formula, case, method, remark, ν_O-H (harmonic) [1/cm], O–H bond length [Å], QTAIM charge of H [e]
interstitial H in a-InGaZnO4 cooled at a rate of 270 K ps⁻¹, "charge -1, as a hydroxyl whose O is bonded to Zn at 2.04 Å, Zn at 2.08 Å, Ga at 2.17 Å, with the next O 2.11 Å from H", r2SCAN meta-GGA, a learned potential made the glass; this method's wavenumbers just missed their lab check, 3485, 0.979, 0.59